DFT results

When K2SbNbO6 [Fm-3m] is calculated with PBE (remark: doubtful), the theoretical band gap is 2.00 eV.
We ran PBE+D4 on Cd5S3Se2 [R3m] (+1.5% uniaxial deformation along [0001]) and found that its theoretical smallest direct gap is 0.581 eV.
When Mn2Cu3 [C2/m] (+3% (001) biaxial strain) is calculated with LDA, the theoretical band gap is 0.00 eV.
When WTiO4 [P-421m] is calculated with PBEsol, the formation energy is -2.52 eV/atom.